DFT results

Formula; Functional; E_form [eV atom⁻¹]; observed
rock-salt barium oxide; PBE0; -2.59; formation enthalpy = -133.4 kcal/mol, or -2.892 eV/atom (rock-salt, 298 K)